[r2SCAN with HSE06 band edges + a polaron self-interaction correction] rhombohedral barium titanium oxide (R3m), substitutional aluminum impurity at the titanium site (Al_Ti) (remark: a charge may not be stable; this method missed its lab check on levels): zero phonon line (electron capture at charge 0) = 3.18 eV, relaxation energy (electron capture at charge 0) = 1.16 eV, mean phonon energy (electron capture at charge 0) = 52 meV, lower bound on the Huang Rhys factor (electron capture at charge 0) = 22.3, classical barrier to nonradiative capture (electron capture at charge 0) = 0.87 eV, emission width at 300 K (electron capture at charge 0) = 0.66 eV
[HSE06] monoclinic ordered Ga0.125Al0.875N (Cm), interstitial chromium atom (Cr_i), alloy with ordered site occupancies (remark: a lower state may be missing; this method missed its lab check on levels): zero phonon line (hole capture at charge +1) = 2.84 eV, relaxation energy (hole capture at charge +1) = 0.66 eV, mean phonon energy (hole capture at charge +1) = 90 meV, lower bound on the Huang Rhys factor (hole capture at charge +1) = 7.3, classical barrier to nonradiative capture (hole capture at charge +1) = 1.81 eV, emission peak if radiative (hole capture at charge +1) = 2.18 eV
[r2SCAN with HSE06 band edges + a polaron self-interaction correction] HfO2 (Pca21), B on Hf's site (remark: a charge may not be stable; this method missed its lab check on levels): zero phonon line (electron capture at charge 0) = 4.91 eV, relaxation energy (electron capture at charge 0) = 1.20 eV, mean phonon energy (electron capture at charge 0) = 56 meV, lower bound on the Huang Rhys factor (electron capture at charge 0) = 21.4, classical barrier to nonradiative capture (electron capture at charge 0) = 2.84 eV, emission width at 300 K (electron capture at charge 0) = 0.69 eV
[DD-RSH-CAM] zinc blende aluminium phosphide (F-43m), interstitial silicon atom (Si_i) (remark: a lower state may be missing; a charge may not be stable; this method missed its lab check on levels): zero phonon line (hole capture at charge +1) = 1.53 eV, relaxation energy (hole capture at charge +1) = 0.71 eV, mean phonon energy (hole capture at charge +1) = 19 meV, lower bound on the Huang Rhys factor (hole capture at charge +1) = 36.5, classical barrier to nonradiative capture (hole capture at charge +1) = 0.24 eV, emission peak if radiative (hole capture at charge +1) = 0.82 eV
[r2SCAN with HSE06 band edges] YAG (yttrium aluminum garnet), substitutional sulfur impurity at the oxygen site (S_O) (remark: an unsure finite-size correction): zero phonon line (electron capture at charge +4) = 4.14 eV, relaxation energy (electron capture at charge +4) = 2.64 eV, mean phonon energy (electron capture at charge +4) = 64 meV, lower bound on the Huang Rhys factor (electron capture at charge +4) = 41.5, classical barrier to nonradiative capture (electron capture at charge +4) = 0.21 eV, emission width at 300 K (electron capture at charge +4) = 1.05 eV
[DD-RSH-CAM] cubic yttrium(III) oxide, interstitial magnesium atom (Mg_i) (remark: a lower state may be missing; this method missed its lab check on levels): zero phonon line (hole capture at charge +1) = 5.77 eV, relaxation energy (hole capture at charge +1) = 1.22 eV, mean phonon energy (hole capture at charge +1) = 53 meV, lower bound on the Huang Rhys factor (hole capture at charge +1) = 23.1, classical barrier to nonradiative capture (hole capture at charge +1) = 4.25 eV, emission peak if radiative (hole capture at charge +1) = 4.55 eV
[DD-RSH-CAM] tetragonal zirconium oxide (P4_2/nmc), substitutional iridium impurity at the zirconium site (Ir_Zr): zero phonon line (hole capture at charge -1) = 3.77 eV, relaxation energy (hole capture at charge -1) = 0.95 eV, mean phonon energy (hole capture at charge -1) = 80 meV, lower bound on the Huang Rhys factor (hole capture at charge -1) = 11.9, classical barrier to nonradiative capture (hole capture at charge -1) = 2.10 eV, emission peak if radiative (hole capture at charge -1) = 2.82 eV
[HSE06] monoclinic ordered In0.125Al0.875N (Cm), substitutional iron impurity at the aluminum site (Fe_Al), ordered-alloy cell, site 2a, N coordination number 4, mean interatomic distance to these N atoms 1.91 Å (remark: this method missed its lab check on levels): zero phonon line (hole capture at charge -1) = 2.97 eV, relaxation energy (hole capture at charge -1) = 0.69 eV, mean phonon energy (hole capture at charge -1) = 82 meV, lower bound on the Huang Rhys factor (hole capture at charge -1) = 8.4, classical barrier to nonradiative capture (hole capture at charge -1) = 1.89 eV, emission peak if radiative (hole capture at charge -1) = 2.28 eV